Ir2BaAsP [I4mm, #107] by DFT-r2SCAN -> occupation n_4p per As atom 3.8, As 4p-band center vs. E_F (occupied states) -4.71 eV, occupation n_3p per P atom 3.7, P 3p-band center vs. E_F (occupied states) -5.14 eV
Sn3Ga3Mg8 [P-1, #2] by DFT-r2SCAN -> occupation n_5p per Sn atom 3.6, Sn 5p-band center vs. E_F (occupied states) -3.05 eV
CuMgSi [Imm2, #44] by DFT-r2SCAN -> occupation n_3d per Cu atom 9.8, Cu 3d-band center vs. E_F (occupied states) -3.98 eV, occupation n_3p per Si atom 3.7, Si 3p-band center vs. E_F (occupied states) -3.89 eV
Ho2TbRb3O6 [C2/m, #12] by DFT-r2SCAN -> occupation n_2p per O atom 5.1, centre of gravity of the occupied O 2p states with respect to the top of the valence band -1.06 eV
C10H15N3O5 [P21] by r²SCAN+rVV10 -> occupation n_2p per C atom 2.5, centre of gravity of the occupied C 2p states with respect to the top of the valence band -5.52 eV, occupation n_1s per H atom 0.6, centre of gravity of the occupied H 1s states with respect to the top of the valence band -5.73 eV, occupation n_2p per O atom 4.7, centre of gravity of the occupied O 2p states with respect to the top of the valence band -3.54 eV
Cu4MgSi2 [R-3m, #166] by DFT-r2SCAN -> occupation n_3d per Cu atom 9.7, Cu 3d-band center vs. E_F (occupied states) -3.64 eV, occupation n_3p per Si atom 3.8, Si 3p-band center vs. E_F (occupied states) -3.80 eV
CaFe2Ti2P6O24 [R3, #146] by r²SCAN+U -> occupation n_3d per Fe atom 5.6, centre of gravity of the occupied Fe 3d states with respect to the top of the valence band -5.77 eV, occupation n_3d per Ti atom 1.9, centre of gravity of the occupied Ti 3d states with respect to the top of the valence band -3.91 eV, occupation n_3p per P atom 1.0, centre of gravity of the occupied P 3p states with respect to the top of the valence band -5.05 eV
Zn5CuSc6 [Cmmm, #65] by DFT-r2SCAN -> occupation n_3d per Sc atom 2.1, Sc 3d-band center vs. E_F (occupied states) -1.64 eV, occupation n_3d per Cu atom 9.7, Cu 3d-band center vs. E_F (occupied states) -3.25 eV, occupation n_3d per Zn atom 9.9, Zn 3d-band center vs. E_F (occupied states) -7.27 eV
Pd4Pt2In [C2/m] by DFT-r2SCAN -> occupation n_4d per Pd atom 9.3, Pd 4d-band center vs. E_F (occupied states) -2.58 eV, occupation n_5d per Pt atom 9.0, Pt 5d-band center vs. E_F (occupied states) -2.95 eV, occupation n_5s per In atom 1.1, In 5s-band center vs. E_F (occupied states) -6.44 eV
Ti3Zr3N [Fd-3m, #227] by DFT-r2SCAN -> occupation n_4d per Zr atom 2.9, Zr 4d-band center vs. E_F (occupied states) -1.61 eV, occupation n_3d per Ti atom 2.9, Ti 3d-band center vs. E_F (occupied states) -0.99 eV, occupation n_2p per N atom 4.1, N 2p-band center vs. E_F (occupied states) -4.27 eV
Ba4IrI2Br [P2/m] by r²SCAN+rVV10 -> occupation n_5p per Ba atom 6.0, Ba 5p-band center vs. E_F (occupied states) -14.65 eV, occupation n_5d per Ir atom 8.8, Ir 5d-band center vs. E_F (occupied states) -2.20 eV, occupation n_5p per I atom 5.7, I 5p-band center vs. E_F (occupied states) -5.19 eV
AcCeLi2Se4 [P2/m, #10] by r²SCAN+rVV10 -> occupation n_5d per Ce atom 1.7, occupation n_4f per Ce atom 1.2, centre of gravity of the occupied Ce 4f states with respect to the top of the valence band -0.24 eV, occupation n_6d per Ac atom 1.9, occupation n_5f per Ac atom 0.4, centre of gravity of the occupied Ac 5f states with respect to the top of the valence band -2.44 eV
sodium nitride [Pnma, #62] by DFT-r2SCAN -> occupation n_2p per N atom 4.6, N 2p-band center vs. E_F (occupied states) -0.58 eV
AlCuPdZr [P-3m1, #164] by DFT-r2SCAN -> occupation n_4d per Zr atom 3.0, Zr 4d-band center vs. E_F (occupied states) -2.34 eV, occupation n_4d per Pd atom 9.2, Pd 4d-band center vs. E_F (occupied states) -3.91 eV, occupation n_3d per Cu atom 9.7, Cu 3d-band center vs. E_F (occupied states) -3.60 eV
CuRh5Sc6 [Immm, #71] by DFT-r2SCAN -> occupation n_3d per Sc atom 1.8, Sc 3d-band center vs. E_F (occupied states) -2.55 eV, occupation n_4d per Rh atom 8.4, Rh 4d-band center vs. E_F (occupied states) -2.89 eV, occupation n_3d per Cu atom 9.7, Cu 3d-band center vs. E_F (occupied states) -3.43 eV
CuHf2N [Cmcm, #63] by DFT-r2SCAN -> occupation n_5d per Hf atom 2.8, Hf 5d-band center vs. E_F (occupied states) -2.92 eV, occupation n_3d per Cu atom 9.6, Cu 3d-band center vs. E_F (occupied states) -3.39 eV, occupation n_2p per N atom 4.0, N 2p-band center vs. E_F (occupied states) -5.64 eV
GaTi4C2Sb [P-6m2, #187] by DFT-r2SCAN -> occupation n_2p per C atom 3.4, C 2p-band center vs. E_F (occupied states) -3.62 eV, occupation n_5s per Sb atom 1.6, Sb 5s-band center vs. E_F (occupied states) -10.37 eV, occupation n_5p per Sb atom 3.5
Cu2SiS3 [Cmc21, #36] by DFT-r2SCAN -> occupation n_3d per Cu atom 9.8, centre of gravity of the occupied Cu 3d states with respect to the top of the valence band -1.99 eV, occupation n_3p per Si atom 2.2, occupation n_3p per S atom 4.8, centre of gravity of the occupied S 3p states with respect to the top of the valence band -4.70 eV
AlRb3Cl6 [P21/c, #14] by r²SCAN+rVV10 -> occupation n_4p per Rb atom 6.0, centre of gravity of the occupied Rb 4p states with respect to the top of the valence band -8.56 eV, occupation n_3p per Al atom 1.5, occupation n_3p per Cl atom 5.6, centre of gravity of the occupied Cl 3p states with respect to the top of the valence band -1.14 eV
Ga3Fe4V [Fmmm, #69] by DFT-r2SCAN -> occupation n_4p per Ga atom 2.6, Ga 4p-band center vs. E_F (occupied states) -4.19 eV
Ni4Ca2Ge3As [P4mm, #99] by DFT-r2SCAN -> occupation n_4s per As atom 1.7, As 4s-band center vs. E_F (occupied states) -11.98 eV, occupation n_4p per As atom 4.1, As 4p-band center vs. E_F (occupied states) -4.20 eV
LaY3Bi4 [Cmmm] by r²SCAN+rVV10 -> occupation n_6p per Bi atom 3.8, Bi 6p-band center vs. E_F (occupied states) -2.16 eV
PuNaK2F6 [P21/c, #14] by r²SCAN+U -> occupation n_2p per F atom 5.6, centre of gravity of the occupied F 2p states with respect to the top of the valence band -5.06 eV
RhNi4W [C2/m, #12] by DFT-r2SCAN -> occupation n_5d per W atom 5.0, W 5d-band center vs. E_F (occupied states) -3.61 eV, occupation n_3d per Ni atom 8.8, Ni 3d-band center vs. E_F (occupied states) -2.21 eV, occupation n_4d per Rh atom 8.3, Rh 4d-band center vs. E_F (occupied states) -3.50 eV
Ba3GeN [C2/m, #12] by r²SCAN+rVV10 -> occupation n_5p per Ba atom 5.9, centre of gravity of the occupied Ba 5p states with respect to the top of the valence band -13.90 eV, occupation n_4s per Ge atom 1.7, centre of gravity of the occupied Ge 4s states with respect to the top of the valence band -7.54 eV, occupation n_4p per Ge atom 3.8, centre of gravity of the occupied Ge 4p states with respect to the top of the valence band -1.32 eV
BiMg2O6P [Pnma, #62] by DFT-r2SCAN -> occupation n_2p per O atom 5.2, centre of gravity of the occupied O 2p states with respect to the top of the valence band -2.52 eV
PtPd [I41/amd, #141] by DFT-r2SCAN -> occupation n_4d per Pd atom 9.2, Pd 4d-band center vs. E_F (occupied states) -2.83 eV, occupation n_5d per Pt atom 8.9, Pt 5d-band center vs. E_F (occupied states) -3.18 eV
Mg4Ag15Sn [P4/mmm] by DFT-r2SCAN -> occupation n_4d per Ag atom 9.9, Ag 4d-band center vs. E_F (occupied states) -5.08 eV, occupation n_5s per Sn atom 1.7, Sn 5s-band center vs. E_F (occupied states) -7.42 eV, occupation n_5p per Sn atom 3.3, Sn 5p-band center vs. E_F (occupied states) -3.26 eV
LaOsN3 [P21/c] by DFT-r2SCAN -> occupation n_2p per N atom 3.9, centre of gravity of the occupied N 2p states with respect to the top of the valence band -4.41 eV
NaBi(CO3)2 [Pmc21] by DFT-r2SCAN -> occupation n_2p per O atom 4.8, centre of gravity of the occupied O 2p states with respect to the top of the valence band -3.07 eV
InAu4La2Si3 [P-4m2, #115] by DFT-r2SCAN -> occupation n_5s per In atom 1.2, In 5s-band center vs. E_F (occupied states) -6.05 eV, occupation n_5p per In atom 2.2, In 5p-band center vs. E_F (occupied states) -3.68 eV, occupation n_3p per Si atom 3.0, Si 3p-band center vs. E_F (occupied states) -3.52 eV
Y2Rh3AuGe4 [P-4m2] by DFT-r2SCAN -> occupation n_4s per Ge atom 1.4, Ge 4s-band center vs. E_F (occupied states) -9.38 eV, occupation n_4p per Ge atom 2.9, Ge 4p-band center vs. E_F (occupied states) -3.67 eV